Simulation summary

| Compound | System | Functional | Zr-N distance (breaking bond) [Å] | Zr-N Mayer bond order (breaking bond) | Si-H distance (breaking bond) [Å] | Si-H Mayer bond order (breaking bond) | Zr-H distance (forming bond) [Å] | Zr-H Mayer bond order (forming bond) |
|---|---|---|---|---|---|---|---|---|
| transition state of the gas-phase ligand exchange Zr(N(CH3)2)4 + Si2H6 → ZrH(N(CH3)2)3 + CH3N(CH3)SiH2SiH3 | singlet path | ωB97X-D3(BJ) | 2.25 | 0.42 | 1.58 | 0.64 | 2.19 | 0.26 |